Computed values

At the r²SCAN on r²SCAN+rVV10 geometries level, a freestanding rutile-type TiO2 (P42/mnm) nanosheet with (110) faces and a thickness of 6 cation layers (bare) (remark: not checked against measurements; these methods wrongly put other TiO2 phases below rutile) shows an E − E_bulk(rutile, P42/mnm) of 125.1 meV per cation.